Simulation summary

Task: estimate the DD-RSH-CAM result for an As_{i} center in ordered PbZr0.5Ti0.5O3 in R3m (remark: a lower state may be missing; this method missed its lab check).
Answer: (3+/2+) level relative to the valence band maximum 2.76 eV and (3+/2+) level's depth below the conduction band minimum 1.62 eV

Task: estimate the HSE06 result for V_O + N near the interface of a-Al2O3 on a-InGaZnO4 (distance from interface 1 into the amorphous Al2O3: 5.1 Å) (remark: one site in one model; this method missed its lab check).
Answer: thermodynamic transition level ε(+1/0) relative to the valence band maximum of amorphous InGaZnO4 1.61 eV and thermodynamic transition level ε(0/-1) relative to the valence band maximum of amorphous InGaZnO4 2.15 eV

Q: What does optB88-vdW//rev-vdW-DF2 give for IrCl* → Ir* + Cl* on Si-precovered Ir(111) (16.5 Si/nm²) (periodic surface cell of 1.03 square nanometres) (remark: this method puts whole depositions too far uphill; the surface itself rearranges; the layer rearranges into a lower form than its reference; an adsorbed state may be short-lived; the layer has a lower arrangement that the search missed; the layer is metastable)?
A: The energy of reaction with all species adsorbed separately is -0.57 eV.

Q: What does LAK on r2SCAN geometries give for a Zn atom (bonded to 4 O; 3.12 Å from the defect) at an O vacancy (charge 0; the missing O was bonded to 1 In, 1 Ga and 1 Zn; nearest metals In at 1.1 Å, Zn at 1.8 Å, Ga at 2.9 Å, Zn at 3.1 Å and Zn at 3.3 Å) in non-crystalline In–Ga–Zn oxide with [In]:[Ga]:[Zn] = 1:1:4 (remark: such values missed their lab check; a learned potential made the glass)?
A: The ⁶⁷Zn C_Q is -12.8 MHz.

Task: estimate the HISS + one-dimensional multiphonon theory with HSE06 coupling result for a Sb_{Ga} center in InGaZnO4 in P2/m (cation-ordered structure, total magnetic moment 0 μB for q = +2 and 1 μB for q = +1) (remark: one charge is never the lowest (negative U); from an extrapolated curve; near or past the s-wave limit, so it only shows fast capture; such values missed their lab check badly, and real capture can be far faster).
Answer: electron trapping cross-section at 300 K, direct multiphonon mechanism, trap charge +2 before capture 4.2e-13 cm²

Q: What does B2GP-PLYP-D3(BJ)//ωB97X-D3(BJ) give for the gas-phase dissociative ionization e⁻ + MoCp2(OMe) → MoCp(OMe)⁺ + Cp + 2 e⁻ (remark: not checked against measurements)?
A: The 0 K thermochemical limit for the reaction is 9.33 eV.

Task: estimate the HSE06//r2SCAN+rVV10 result for initially bare bixbyite In2O3(111), after replacing 1.7 O per nm² by S (in-plane supercell area: 1.78 nm2).
Answer: change in the vacuum level from the unmodified surface, with potentials aligned deep in the slab 0.34 eV

Task: estimate the PBEsol + a Boltzmann size-effect model result for CuAu3 in Pm-3m (orientation-averaged, single crystal, diffuse surface scattering (p = 0)) (remark: not checked against measurements; its bulk resistivity comes from a calculation that missed its lab check).
Answer: electrical resistivity at T = 295 K for a square cross-section interconnect line with 5 nm width 26.5 μΩ cm, electrical resistivity at T = 295 K for a square cross-section interconnect line with 10 nm width 15.8 μΩ cm, electrical resistivity at T = 295 K for a square cross-section interconnect line with 20 nm width 10.3 μΩ cm and electrical resistivity at T = 295 K for a square cross-section interconnect line with 50 nm width 6.94 μΩ cm